DFT results

| crystal | symmetry | functional | magnetic moment per atom [μ_B/atom] |
|---|---|---|---|
| CsIn2Sb2 | Immm | r²SCAN+rVV10 | 0.0 |
| Cs2BaPbF6 | P21/c | r²SCAN+rVV10 | 0.0 |